Simulation summary

## diamond cubic Si in Fd-3m, In on Si's site next to interstitial Ni, net spin 1 μB at charge 0 and 0 μB at charge -1, in a metastable form at charge -1
DD-r²SCAN results
remark: such values missed their lab check
vertical emission energy for radiative electron capture at charge state 0: 0.35 eV
Franck-Condon photoionization energy for electron release from charge -1: 0.52 eV
vertical PL energy, valence band hole captured by the defect at q = -1: 0.63 eV
vertical photoionisation energy for hole release from charge state 0: 0.80 eV

## monoclinic HfO2, complex formed by Lu replacing Hf and an O vacancy defect, at the O site with 3 Hf neighbors (average distance 2.08 Å), spin moment 0 μB in the -1 charge state and 1 μB in the -2 charge state
r2SCAN meta-GGA results
remark: the pair isn't bound at some charges; one charge would lose its carrier to a band; the host also self-traps holes; such energies were too low in their lab check
vertical PL energy, valence band hole captured by the defect at q = -2: 4.00 eV

## 4H-SiC, complex formed by Sc replacing Si and interstitial C, at a cubic (k) Si lattice site, total spin moment 0 μB in the +1 charge state and 1 μB in the 0 charge state
r2SCAN meta-GGA results
remark: such energies were too low in their lab check
vertical emission energy for radiative electron capture at charge state +1: 0.76 eV
Franck-Condon photoionization energy for electron release from charge 0: 2.04 eV
vertical PL energy, valence band hole captured by the defect at q = 0: 0.56 eV
vertical photoionisation energy for hole release from charge state +1: 1.85 eV